First-principles data

1. Mn1 Rh5 Zn2 [I4/mmm, No. 139]: r²SCAN manganese 3d occupation number per atom 5.5, centre of gravity of the occupied Mn 3d states with respect to the Fermi energy -2.79 eV, rhodium 4d occupation number per atom 8.4, centre of gravity of the occupied Rh 4d states with respect to the Fermi energy -2.56 eV, zinc 3d occupation number per atom 10, centre of gravity of the occupied Zn 3d states with respect to the Fermi energy -7.09 eV
2. Ge4 La2 Zn3 [Cmce, No. 64]: r²SCAN lanthanum 5d occupation number per atom 2.4, centre of gravity of the occupied La 5d states with respect to the Fermi energy -2.73 eV, lanthanum 4f occupation number per atom 0.2, centre of gravity of the occupied La 4f states with respect to the Fermi energy -1.47 eV, zinc 3d occupation number per atom 9.9, centre of gravity of the occupied Zn 3d states with respect to the Fermi energy -7.43 eV
3. C11H10O2 [P-1, No. 2]: r2SCAN+rVV10 carbon 2p occupation number per atom 2.7, carbon 2p band centre (filled states only, valence band top at zero) -5.00 eV, hydrogen 1s occupation number per atom 0.7, hydrogen 1s band centre (filled states only, valence band top at zero) -5.35 eV, oxygen 2p occupation number per atom 4.5, oxygen 2p band centre (filled states only, valence band top at zero) -4.40 eV
4. In3 Mg3 Rh1 [C2/m, No. 12]: r²SCAN rhodium 4d occupation number per atom 8.7, centre of gravity of the occupied Rh 4d states with respect to the Fermi energy -2.21 eV, indium 5s occupation number per atom 1.3, centre of gravity of the occupied In 5s states with respect to the Fermi energy -5.65 eV, indium 5p occupation number per atom 2.7, centre of gravity of the occupied In 5p states with respect to the Fermi energy -2.99 eV
5. IrCuZn4 [Cmcm]: r²SCAN iridium 5d occupation number per atom 8.6, centre of gravity of the occupied Ir 5d states with respect to the Fermi energy -2.78 eV, copper 3d occupation number per atom 9.8, centre of gravity of the occupied Cu 3d states with respect to the Fermi energy -3.37 eV, zinc 3d occupation number per atom 10, centre of gravity of the occupied Zn 3d states with respect to the Fermi energy -7.83 eV
6. Zr3Fe2Ge4 [C2/m]: r²SCAN zirconium 4d occupation number per atom 3.2, centre of gravity of the occupied Zr 4d states with respect to the Fermi energy -2.53 eV, iron 3d occupation number per atom 6.9, centre of gravity of the occupied Fe 3d states with respect to the Fermi energy -2.42 eV, germanium 4s occupation number per atom 1.3, centre of gravity of the occupied Ge 4s states with respect to the Fermi energy -9.59 eV
7. C11H8Br3HgN3O [C2/m]: r2SCAN+rVV10 nitrogen 2p occupation number per atom 3.4, nitrogen 2p band centre (filled states only, valence band top at zero) -5.09 eV, hydrogen 1s occupation number per atom 0.6, hydrogen 1s band centre (filled states only, valence band top at zero) -6.25 eV, bromine 4p occupation number per atom 5.4, bromine 4p band centre (filled states only, valence band top at zero) -2.39 eV
8. Ag1 Au2 La4 Pd1 [R-3m, No. 166]: r²SCAN lanthanum 5d occupation number per atom 2.2, centre of gravity of the occupied La 5d states with respect to the Fermi energy -2.14 eV, lanthanum 4f occupation number per atom 0.2, centre of gravity of the occupied La 4f states with respect to the Fermi energy -1.94 eV, palladium 4d occupation number per atom 9.2, centre of gravity of the occupied Pd 4d states with respect to the Fermi energy -3.22 eV
9. Bi2 Ni1 [Pnma, No. 62]: r2SCAN+rVV10 nickel 3d occupation number per atom 8.9, centre of gravity of the occupied Ni 3d states with respect to the Fermi energy -1.96 eV, bismuth 6s occupation number per atom 1.9, centre of gravity of the occupied Bi 6s states with respect to the Fermi energy -10.99 eV, bismuth 6p occupation number per atom 3.2, centre of gravity of the occupied Bi 6p states with respect to the Fermi energy -3.24 eV
10. Co2 V2 Zn1 [P4/mbm, No. 127]: r²SCAN vanadium 3d occupation number per atom 4.1, centre of gravity of the occupied V 3d states with respect to the Fermi energy -2.32 eV, cobalt 3d occupation number per atom 7.9, centre of gravity of the occupied Co 3d states with respect to the Fermi energy -2.48 eV, zinc 3d occupation number per atom 9.9, centre of gravity of the occupied Zn 3d states with respect to the Fermi energy -7.42 eV
11. Ag7 S3 Se1 [Cm, No. 8]: r²SCAN silver 4d occupation number per atom 9.8, centre of gravity of the occupied Ag 4d states with respect to the Fermi energy -3.75 eV, selenium 4p occupation number per atom 4.7, centre of gravity of the occupied Se 4p states with respect to the Fermi energy -2.96 eV, sulfur 3p occupation number per atom 4.9, centre of gravity of the occupied S 3p states with respect to the Fermi energy -3.06 eV
12. Nb3 O24 P6 Ru1 [R3, No. 146]: r²SCAN ruthenium 4d occupation number per atom 6.1, ruthenium 4d band centre (filled states only, valence band top at zero) -2.36 eV, niobium 4d occupation number per atom 2.5, niobium 4d band centre (filled states only, valence band top at zero) -7.15 eV, phosphorus 3p occupation number per atom 1.0, phosphorus 3p band centre (filled states only, valence band top at zero) -7.73 eV
13. N8 Nb1 Y3 Zr3 [R-3m, No. 166]: r²SCAN yttrium 4d occupation number per atom 1.5, centre of gravity of the occupied Y 4d states with respect to the Fermi energy -3.85 eV, zirconium 4d occupation number per atom 2.2, centre of gravity of the occupied Zr 4d states with respect to the Fermi energy -4.21 eV, niobium 4d occupation number per atom 2.9, centre of gravity of the occupied Nb 4d states with respect to the Fermi energy -4.91 eV
14. Bi1 Sn1 Sr1 [Cm, No. 8]: r2SCAN+rVV10 tin 5s occupation number per atom 1.6, centre of gravity of the occupied Sn 5s states with respect to the Fermi energy -7.23 eV, tin 5p occupation number per atom 3.0, centre of gravity of the occupied Sn 5p states with respect to the Fermi energy -2.52 eV, bismuth 6s occupation number per atom 1.9, centre of gravity of the occupied Bi 6s states with respect to the Fermi energy -10.85 eV
15. Cd1 Hg2 Te3 [Cc, No. 9]: r2SCAN+rVV10 mercury 5d occupation number per atom 10, mercury 5d band centre (filled states only, valence band top at zero) -6.92 eV, cadmium 4d occupation number per atom 10, cadmium 4d band centre (filled states only, valence band top at zero) -8.59 eV, tellurium 5s occupation number per atom 1.9, tellurium 5s band centre (filled states only, valence band top at zero) -11.19 eV
16. Ta13Nb3 [Amm2]: r²SCAN tantalum 5d occupation number per atom 4.0, centre of gravity of the occupied Ta 5d states with respect to the Fermi energy -1.70 eV, niobium 4d occupation number per atom 4.3, centre of gravity of the occupied Nb 4d states with respect to the Fermi energy -1.69 eV